DFT results

r²SCAN+rVV10//rev-vdW-DF2 run on Co(CO)* on Al/Co-terminated CoAl(110) precovered with 5.5 AlCl/nm², 0.91 nm² cell (remark: the same calculation in rev-vdW-DF2 missed its lab check on clean surfaces; the slab's lower magnetic state isn't used) finished: ΔE_form (ref. Co(s), CH₄(g), H₂O(g), H₂(g)) = 1.75 eV
optB88-vdW//rev-vdW-DF2 run on CHC(O)CHC(O)O adsorbed on the Rh (100) facet (remark: the same calculation in rev-vdW-DF2 missed its lab check) finished: formation energy relative to CH₄(g), H₂O(g) and H₂(g) = 4.54 eV
optB88-vdW//rev-vdW-DF2 run on CH₃N(CH₂)CH₂ on the θ-CuAl₂(101) surface terminated by Al and Cu (remark: the same calculation in rev-vdW-DF2 missed its lab check) finished: formation energy relative to CH₄(g), NH₃(g) and H₂(g) = 2.82 eV
rev-vdW-DF2 run on adsorbed OOH on Mo(110) with preadsorbed (CH₃)₃CN at 2.9 per nm², 1.75 nm² cell (remark: this method missed its lab check on clean surfaces; an adsorbed state may be short-lived; only a state on top of the layer, and a chemisorbed one may have been missed) finished: formation energy w.r.t. H₂O(g) + H₂(g) = 4.55 eV
rev-vdW-DF2 run on HCOO adsorbed on Ir(211) precovered with 1.6 (Cp) per nm², 1.82 nm² cell (remark: this method missed its lab check on clean surfaces) finished: formation energy relative to H₂O(g), CH₄(g) and H₂(g) = 0.45 eV
r2SCAN meta-GGA run on near-interface V_Si in a SiO₂/Si₀.₇₅Ge₀.₂₅(110) stack (Si₀.₇₅Ge₀.₂₅ strained to Si), 2.9 Å into the Si0.75Ge0.25 from interface 1, at a site bonded to 2 Ge + 2 Si, Fermi level at the VBM of Si0.75Ge0.25, against Si (remark: one site in one model; the carrier is trapped on other atoms nearby; not checked against measurements) finished: formation energy (q = -1) = 3.38 eV
rev-vdW-DF2 run on OH on Al/Cu-terminated η2-CuAl(001) (axis setting b < c < a) (remark: this method missed its lab check) finished: formation energy w.r.t. H₂O(g) + H₂(g) = -1.44 eV
r2SCAN meta-GGA run on near-interface oxygen vacancy in the a-Al₂O₃/ZnO(112̄0) stack, 5.3 Å into the amorphous Al2O3 from interface 2, at a site bonded to 3 Al, Fermi level at the VBM of ZnO, against O2 molecules (remark: one site in one model; not checked against measurements) finished: formation energy (q = +1) = 4.67 eV, formation energy (q = 0) = 6.37 eV
r²SCAN+rVV10//rev-vdW-DF2 run on Ti(CH3)Cl adsorbed on Si/Ti-terminated C54-TiSi2(131) (axes a < b < c) (remark: the same calculation in rev-vdW-DF2 missed its lab check) finished: ΔE_form (ref. Ti(s), CH₄(g), HCl(g), H₂(g)) = -3.31 eV
r²SCAN+rVV10//rev-vdW-DF2 run on SiH₂Cl adsorbed on (112)-oriented, Si-terminated tetragonal WSi₂ after prior adsorption of 14.5 F atoms/nm², 1.24 nm² cell (remark: the same calculation in rev-vdW-DF2 missed its lab check on clean surfaces; the surface itself rearranges; the layer rearranges into a lower form than its reference; the layer has a lower arrangement that the search missed; may include a further rebuilding of the surface) finished: formation energy relative to SiH₄(g), HCl(g) and H₂(g) = -0.56 eV, adsorption energy relative to that on the clean surface (positive = destabilized) = 1.24 eV
RPBE//rev-vdW-DF2 run on CH₂N(CH₂)CH₂CH₂N(ads) on CoSi₂(110) with Co/Si termination (remark: the same calculation in rev-vdW-DF2 missed its lab check) finished: formation energy relative to CH₄(g), NH₃(g) and H₂(g) = 5.63 eV
r²SCAN+rVV10//rev-vdW-DF2 run on AlCp adsorbed on Al/Ru-terminated RuAl(110) (remark: the same calculation in rev-vdW-DF2 missed its lab check; an adsorbate's ring lies on the surface, and has nearly left its metal; the slab's lower magnetic state isn't used) finished: formation energy (against AlCp(g)) = -3.33 eV, formation energy with Al(s), CH₄(g) and H₂(g) as reference states = 4.42 eV
HISS run on F interstitial near the amorphous HfO₂/amorphous In₃GaZn₂O₈ interface, 0.6 Å into the amorphous HfO2 from interface 2, bonded to 1 Hf at charge +1, bonded to 2 Hf at charge -1, Fermi level at the VBM of amorphous In3GaZn2O8, against F2 molecules (remark: one site in one model; not converged with the cell's size; not checked against measurements) finished: formation energy (q = +1) = -3.06 eV
RPBE//rev-vdW-DF2 run on SiFN(CH₃)₂ on the Mo/Si-terminated (110) surface of tetragonal MoSi₂ (remark: the same calculation in rev-vdW-DF2 missed its lab check) finished: formation energy relative to CH₄(g), NH₃(g), SiH₄(g), HF(g) and H₂(g) = 0.58 eV
RPBE//rev-vdW-DF2 run on NiCl adsorbed at 11.5 H nm⁻² precoverage on the Ni-terminated δ-Ni₂Si(100) surface (axes b<a<c), 1.05 nm² cell (remark: the same calculation in rev-vdW-DF2 missed its lab check on clean surfaces) finished: formation energy with Ni(s), HCl(g) and H₂(g) as reference states = -0.61 eV, adsorption energy relative to that on the clean surface (positive = destabilized) = 0.41 eV
r2SCAN meta-GGA run on silicon vacancy (V_Si) in the vicinity of the Si(111)-SiO₂ interface, 1.9 Å into the Si from interface 1, at a site bonded to 4 Si, Fermi level at the VBM of Si, against Si (remark: one site in one model; a lower electronic state wasn't relaxed; not checked against measurements) finished: formation energy (q = +2) = 3.39 eV
RPBE//rev-vdW-DF2 run on H/NiSi₂(111) (adatom, Si-terminated surface, preadsorbed Cl at 8.7 nm⁻²), 1.15 nm² cell (remark: the same calculation in rev-vdW-DF2 missed its lab check on clean surfaces; the surface itself rearranges) finished: formation energy referenced to gas-phase H₂ = 0.06 eV, adsorption energy relative to that on the clean surface (positive = destabilized) = 0.28 eV
optB88-vdW//rev-vdW-DF2 run on Ni(CO)(ads) on Ni₂Al₃(101̄1) with Al termination (remark: the same calculation in rev-vdW-DF2 missed its lab check) finished: ΔE_form (ref. Ni(s), CH₄(g), H₂O(g), H₂(g)) = 0.64 eV
HSE06 hybrid DFT run on an N vacancy near the interface of Si3N4 on the polar faces of GaN, 3.7 Å into the amorphous Si3N4 from interface 2, the N face, (000-1), of GaN against Si3N4, at a site bonded to 3 Si, Fermi level at the VBM of GaN, against N2 molecules (remark: one site in one model; includes a wider rearrangement of the stack; the carrier is trapped on other atoms nearby; not converged with the cell's size; not checked against measurements) finished: formation energy (q = 0) = 1.53 eV
rev-vdW-DF2 run on SiHCl₂ on Mo₃Si(110) with Si termination and an Cl precoverage of 8.9 per nm², 1.35 nm² cell (remark: this method missed its lab check on clean surfaces; the layer rearranges into a higher form than its reference, and a lower one may exist) finished: formation energy relative to HCl(g), SiH₄(g) and H₂(g) = -0.85 eV, adsorption energy relative to that on the clean surface (positive = destabilized) = 2.00 eV
HSE06 hybrid DFT run on H at an interstitial site near the interface between HfO₂/SiO₂ and strained Si₀.₇₅Ge₀.₂₅(001) (in-plane lattice parameter of Si), 1.3 Å into the amorphous SiO2 from interface 1, the upper (001) face of Si0.75Ge0.25 against SiO2, bonded to 1 Si at charge +1, bonded to 1 Si at charge -1, Fermi level at the VBM of Si0.75Ge0.25, against H2 molecules (remark: one site in one model; its rebonding leaves an atom further out short of a bond; not converged with the cell's size; not checked against measurements) finished: formation energy (q = +1) = 1.07 eV
RPBE//rev-vdW-DF2 run on Zr(N(CH3)2)3Cp adsorbed on Si-terminated ZrSi2(021) (axes c < a < b) (remark: the same calculation in rev-vdW-DF2 missed its lab check) finished: formation energy E_f with respect to Zr(N(CH₃)₂)3Cp(g) = 0.45 eV, ΔE_form (ref. Zr(s), CH₄(g), NH₃(g), H₂(g)) = 11.86 eV
HISS run on carbon on the silicon site near the interface of SiO₂ with the polar faces of 4H-SiC (model 3), 1.7 Å into the amorphous SiO2 from interface 1, the Si face, (0001), of 4H-SiC against SiO2, at a site bonded to 4 O, Fermi level at the VBM of 4H-SiC, against graphite and Si (remark: one site in one model; not checked against measurements) finished: formation energy (q = 0) = 6.39 eV, formation energy (q = -1) = 11.19 eV, formation energy (q = -2) = 14.10 eV
rev-vdW-DF2 run on CH₃CH(CH₃)N(ads) on NiAl(100) with Al termination (remark: this method missed its lab check) finished: formation energy relative to CH₄(g), NH₃(g) and H₂(g) = 0.91 eV
r²SCAN+rVV10//rev-vdW-DF2 run on SiH3 adsorbed on Ni/Si-terminated NiSi(111) precovered with 7.8 Ni per nm², 1.16 nm² cell (remark: the same calculation in rev-vdW-DF2 missed its lab check on clean surfaces; an adsorbed state may be short-lived) finished: formation energy w.r.t. SiH₄(g) + H₂(g) = -1.89 eV, adsorption energy relative to that on the clean surface (positive = destabilized) = -0.92 eV
r2SCAN meta-GGA run on a Si vacancy near the interface of SiO2 on relaxed Si0.25Ge0.75(001), 8.0 Å into the Si0.25Ge0.75 from interface 1, at a site bonded to 3 Ge + 1 Si, Fermi level at the VBM of Si0.25Ge0.75, against Si (remark: one site in one model; includes a wider rearrangement of the stack; not converged with the cell's size; not checked against measurements) finished: formation energy (q = 0) = 3.08 eV, formation energy (q = -1) = 3.08 eV, formation energy (q = -2) = 3.27 eV, formation energy (q = -3) = 3.90 eV
RPBE//rev-vdW-DF2 run on adsorbed CH₃CHOH on Ru(0001) with preadsorbed CH₂CHCH₂ at 2.9 per nm², 1.02 nm² cell (remark: the same calculation in rev-vdW-DF2 missed its lab check on clean surfaces) finished: formation energy relative to CH₄(g), H₂O(g) and H₂(g) = 2.97 eV, adsorption energy relative to that on the clean surface (positive = destabilized) = 0.50 eV
r²SCAN+rVV10//rev-vdW-DF2 run on CCHCHCCCHCHC adsorbed on the Pt (111) facet (remark: the same calculation in rev-vdW-DF2 missed its lab check) finished: formation energy w.r.t. CH₄(g) + H₂(g) = 9.67 eV
HSE06 hybrid DFT run on oxygen interstitial defect in a-Ga-Zn-O, Ga/Zn = 1/1, at a site where it rests at charge 0 as a peroxide ion, with O bonded to Zn at 1.96 Å, Zn at 2.07 Å, and O bonded to Zn at 2.03 Å, Zn at 2.16 Å, Zn at 2.19 Å, Zn at 2.42 Å, Fermi level at the conduction band minimum, against ½O2 (remark: a learned potential made the glass; not checked against measurements, and a related check on crystals missed; one site in one model; may include the glass's own relaxation) finished: defect formation energy, q = 0 = 0.89 eV, defect formation energy, q = -2 = -2.30 eV
r²SCAN+rVV10//rev-vdW-DF2 run on atomic H adsorbed on Si-terminated IrSi(011) (axes b < a < c) precovered with 2.5 Cl per nm², 1.57 nm² cell (remark: the same calculation in rev-vdW-DF2 missed its lab check on clean surfaces) finished: formation energy referenced to gas-phase H₂ = -0.65 eV, adsorption energy relative to that on the clean surface (positive = destabilized) = -0.12 eV
r2SCAN meta-GGA run on an O vacancy near the interface of amorphous ZrO2 on amorphous Al2O3, 2.0 Å into the amorphous ZrO2 from interface 1, at a site bonded to 3 Zr, Fermi level at the VBM of amorphous ZrO2, against O2 molecules (remark: one site in one model; the defect moves or rebonds away from this site; not converged with the cell's size; a lower structure may be missing; not checked against measurements) finished: formation energy (q = +2) = -0.58 eV
rev-vdW-DF2 run on Sc(cyclo[C(CH2)CHCHCHCH])(MeCp)2 adsorbed on Sc/Si-terminated ScSi(010) (axes c < a < b) (remark: this method missed its lab check; an adsorbate's ring lies on the surface, and has nearly left its metal) finished: formation energy with Sc(s), CH₄(g) and H₂(g) as reference states = 13.54 eV